Simulation summary

baddeleyite (ZrO2), V_O-Y_Zr, charge 0, spin 1/2, on the O site with 3 Zr at a mean 2.09 Å, about C1 symmetry, nucleus: O with 3 Zr at 2.05 to 2.20 Å, 3.77 Å from the atom with the most spin
functional: PBEsol on HSE06 geometries
isotropic ¹⁷O hyperfine coupling a: -4.67 MHz
axial ¹⁷O hyperfine coupling b (A∥ = a + 2b): -1.19 MHz
quadrupole coupling eQVzz/h of ¹⁷O: 0.82 MHz
net spin on the atom (in its Voronoi cell): 0.033 electrons

corundum (Al2O3), Zn_Al-Y_Al, charge +1, spin 1, about C1 symmetry, nucleus: O with 2 Al at 1.89 to 1.91 Å, 1 Zn at 2.05 Å and 1 Y at 2.12 Å, 2.61 Å from the atom with the most spin
functional: DFT-HSE06
isotropic ¹⁷O hyperfine coupling a: -31.3 MHz
axial ¹⁷O hyperfine coupling b (A∥ = a + 2b): -18.3 MHz
net spin on the atom (in its Voronoi cell): 0.237 electrons
net s spin on the atom (in its PAW sphere): 0.009 electrons
net p spin on the atom (in its PAW sphere): 0.208 electrons

ordered Hf0.5Zr0.5O2 (No. 7), Y_Zr-Ta_Hf, polar orthorhombic phase, Hf and Zr in alternate (001) planes, charge -1, spin 1/2, about C1 symmetry, nucleus: O with 1 Ta at 2.04 Å, 1 Zr at 2.14 Å and 1 Hf at 2.16 Å, 2.04 Å from the atom with the most spin
functional: DFT-HSE06
isotropic ¹⁷O hyperfine coupling a: 4.08 MHz
axial ¹⁷O hyperfine coupling b (A∥ = a + 2b): -3.75 MHz
quadrupole coupling eQVzz/h of ¹⁷O: 2.58 MHz
field-gradient asymmetry η: 0.22
net spin on the atom (in its Voronoi cell): 0.040 electrons
net s spin on the atom (in its PAW sphere): -0.001 electrons

tetragonal SrTiO3, Tc_Ti, charge +2, spin 1/2, about C1 symmetry, nucleus: O with 1 Tc at 1.97 Å, 1 Ti at 1.98 Å and 2 Sr at 2.71 to 2.75 Å, 1.97 Å from the atom with the most spin
functional: r2SCAN on HSE06 geometries
remark: some of the distortion may be the host's own; in a test radical the isotropic part was over 25% off the all-electron value
isotropic ¹⁷O hyperfine coupling a: -6.03 MHz
axial ¹⁷O hyperfine coupling b (A∥ = a + 2b): -8.56 MHz

β-Ga2O3, Li_Ga-Al_Ga, charge 0, spin 1, on the Ga site with 4 O at a mean 1.84 Å and the Ga site with 6 O at a mean 2.00 Å, about C1 symmetry, nucleus: O with 2 Ga at 1.89 to 2.01 Å and 1 Li at 1.96 Å, with the most spin
functional: PBEsol on HSE06 geometries
isotropic ¹⁷O hyperfine coupling a: -15.5 MHz
axial ¹⁷O hyperfine coupling b (A∥ = a + 2b): -46.3 MHz
quadrupole coupling eQVzz/h of ¹⁷O: -7.40 MHz
net spin on the atom (in its Voronoi cell): 0.611 electrons

monoclinic HfO2 (No. 14), Zr_Hf-Lu_Hf, charge +1, spin 1, about C1 symmetry, nucleus: O with 1 Zr at 2.07 Å, 1 Hf at 2.10 Å, 1 O at 2.34 Å and 1 Lu at 2.43 Å, 2.95 Å from the atom with the most spin
functional: PBEsol on HSE06 geometries
isotropic ¹⁷O hyperfine coupling a: -13.8 MHz
axial ¹⁷O hyperfine coupling b (A∥ = a + 2b): -29.3 MHz
quadrupole coupling eQVzz/h of ¹⁷O: -6.38 MHz
net spin on the atom (in its Voronoi cell): 0.407 electrons

zircon-type HfSiO4, V_O-Si_Hf, charge -1, spin 1/2, about C1 symmetry, nucleus: O with 2 Si at 1.67 to 1.76 Å and 1 Hf at 2.23 Å, 1.76 Å from the atom with the most spin
functional: PBEsol on HSE06 geometries
isotropic ¹⁷O hyperfine coupling a: -13.6 MHz
axial ¹⁷O hyperfine coupling b (A∥ = a + 2b): -4.83 MHz
quadrupole coupling eQVzz/h of ¹⁷O: 4.09 MHz
net spin on the atom (in its Voronoi cell): 0.027 electrons

alpha-quartz SiO2 (No. 154), S_O-B_Si, charge +2, spin 1/2, about C1 symmetry, nucleus: O with 2 Si at 1.60 to 1.65 Å, 2.97 Å from the atom with the most spin
functional: r2SCAN on HSE06 geometries
remark: in a test radical the isotropic part was over 25% off the all-electron value
isotropic ¹⁷O hyperfine coupling a: -10.7 MHz
axial ¹⁷O hyperfine coupling b (A∥ = a + 2b): -2.40 MHz

MgO (No. 225), V_Mg-Ti_Mg, charge +1, spin 1/2, about Cs symmetry, nucleus: O with 6 Mg at 2.08 to 2.14 Å, 2.94 Å from the atom with the most spin, mean of 2 alike
functional: DD-PBE0 on HSE06 geometries
remark: HSE06, which gave the structure, may spread the hole too far
isotropic ¹⁷O hyperfine coupling a: -2.52 MHz
axial ¹⁷O hyperfine coupling b (A∥ = a + 2b): -4.20 MHz
quadrupole coupling eQVzz/h of ¹⁷O: -0.67 MHz
net spin on the atom (in its Voronoi cell): 0.022 electrons

tetragonal GeO2, V_O-Al_Ge, charge 0, spin 1/2, about C2v symmetry, nucleus: O with 3 Ge at 1.88 to 1.91 Å, 3.28 Å from the atom with the most spin, mean of 4 alike
functional: DD-PBE0 on HSE06 geometries
remark: this charge is never the stable one
isotropic ¹⁷O hyperfine coupling a: -5.99 MHz
axial ¹⁷O hyperfine coupling b (A∥ = a + 2b): -1.23 MHz
quadrupole coupling eQVzz/h of ¹⁷O: 7.91 MHz
net spin on the atom (in its Voronoi cell): 0.007 electrons

bixbyite In2O3 (Ia-3), Ga on In's site next to N on O's site, charge +2, spin 1/2, on the In site with 6 O at a mean 2.19 Å, about C1 symmetry, nucleus: O with 1 N at 1.36 Å and 2 In at 2.26 to 2.34 Å, 1.36 Å from the atom with the most spin
functional: DFT-HSE06
isotropic ¹⁷O hyperfine coupling a: -21.9 MHz
axial ¹⁷O hyperfine coupling b (A∥ = a + 2b): -38.2 MHz
quadrupole coupling eQVzz/h of ¹⁷O: -11.4 MHz
field-gradient asymmetry η: 0.89
net spin on the atom (in its Voronoi cell): 0.212 electrons
net s spin on the atom (in its PAW sphere): 0.004 electrons

rutile TiO2, Pt_Ti, charge +1, spin 1/2, about C1 symmetry, nucleus: O with 2 Ti at 1.94 to 2.02 Å and 1 Pt at 1.97 Å, 2.76 Å from the atom with the most spin
functional: r2SCAN on HSE06 geometries
remark: in a test radical the isotropic part was over 25% off the all-electron value
isotropic ¹⁷O hyperfine coupling a: -2.70 MHz
axial ¹⁷O hyperfine coupling b (A∥ = a + 2b): -5.31 MHz